Simulation summary

## tetragonal CdTi (P4/nmm, #129)
DFT (PBE) results
density of states within about 0.2 eV of the Fermi level: 0.622 states/eV per atom